DFT results

r²SCAN+rVV10 predicts that chalcopyrite GaAgTe2 has an Ag RMS displacement per axis at 298 K of 0.171 Å, a Ga RMS displacement per axis at 298 K of 0.123 Å and a Te RMS displacement per axis at 298 K of 0.125 Å. r2SCAN meta-GGA gives SnBa in Cmcm, orthorhombic a Ba RMS displacement per axis at 298 K of 0.115 Å and a Sn RMS displacement per axis at 298 K of 0.113 Å. r²SCAN+rVV10 predicts that SnMnTl2Te4 in I-42m, tetragonal has a Tl RMS displacement per axis at 298 K of 0.203 Å, a Mn RMS displacement per axis at 298 K of 0.151 Å, a Sn RMS displacement per axis at 298 K of 0.129 Å and a Te RMS displacement per axis at 298 K of 0.134 Å. r2SCAN meta-GGA predicts that Fe2EuP2 in I4/mmm, tetragonal has a Eu RMS displacement per axis at 298 K of 0.089 Å, a Fe RMS displacement per axis at 298 K of 0.078 Å and a P RMS displacement per axis at 298 K of 0.083 Å. r2SCAN meta-GGA predicts that Ga8CoY2 in P4/mmm, tetragonal has an Y RMS displacement per axis at 298 K of 0.070 Å, a Co RMS displacement per axis at 298 K of 0.072 Å and a Ga RMS displacement per axis at 298 K of 0.101 Å. r²SCAN+rVV10 gives MgCd3Te4 in P-43m a Mg RMS displacement per axis at 298 K of 0.145 Å, a Cd RMS displacement per axis at 298 K of 0.154 Å and a Te RMS displacement per axis at 298 K of 0.132 Å. r2SCAN meta-GGA predicts that Cu2YSi2 in I4/mmm, tetragonal has an Y RMS displacement per axis at 298 K of 0.070 Å, a Cu RMS displacement per axis at 298 K of 0.082 Å and a Si RMS displacement per axis at 298 K of 0.072 Å. r2SCAN meta-GGA predicts that AlPtPr in Pnma, orthorhombic has a Pr RMS displacement per axis at 298 K of 0.089 Å, a Pt RMS displacement per axis at 298 K of 0.089 Å and an Al RMS displacement per axis at 298 K of 0.095 Å. r²SCAN+U gives VIn2O5 in Pna2_1, orthorhombic an In RMS displacement per axis at 298 K of 0.069 Å, a V RMS displacement per axis at 298 K of 0.061 Å and an O RMS displacement per axis at 298 K of 0.079 Å. r2SCAN meta-GGA gives GaAg2S3 in Cc, monoclinic an Ag RMS displacement per axis at 298 K of 0.162 Å, a Ga RMS displacement per axis at 298 K of 0.121 Å and a S RMS displacement per axis at 298 K of 0.128 Å. r²SCAN+rVV10 gives michenerite (PdBiTe) a Bi RMS displacement per axis at 298 K of 0.093 Å, a Pd RMS displacement per axis at 298 K of 0.090 Å and a Te RMS displacement per axis at 298 K of 0.092 Å. r2SCAN meta-GGA gives SrLaZnRuO6 in Pc a Sr RMS displacement per axis at 298 K of 0.084 Å, a La RMS displacement per axis at 298 K of 0.081 Å, a Zn RMS displacement per axis at 298 K of 0.076 Å, a Ru RMS displacement per axis at 298 K of 0.060 Å and an O RMS displacement per axis at 298 K of 0.089 Å. r²SCAN+rVV10 gives La4N2Te2Se in C2/m, monoclinic a La RMS displacement per axis at 298 K of 0.087 Å, a N RMS displacement per axis at 298 K of 0.093 Å, a Te RMS displacement per axis at 298 K of 0.102 Å and a Se RMS displacement per axis at 298 K of 0.092 Å. r²SCAN+rVV10 gives AlK3Cs6Sb4 in P6_3/mmc, hexagonal a Cs RMS displacement per axis at 298 K of 0.175 Å, a K RMS displacement per axis at 298 K of 0.170 Å, an Al RMS displacement per axis at 298 K of 0.130 Å and a Sb RMS displacement per axis at 298 K of 0.144 Å. r2SCAN meta-GGA gives CuAu-ordered GaAlAs2 in P-4m2 a Ga RMS displacement per axis at 298 K of 0.092 Å, an Al RMS displacement per axis at 298 K of 0.090 Å and an As RMS displacement per axis at 298 K of 0.084 Å. r²SCAN+rVV10 predicts that PuF5 in I4/m has a Pu RMS displacement per axis at 298 K of 0.119 Å and a F RMS displacement per axis at 298 K of 0.161 Å.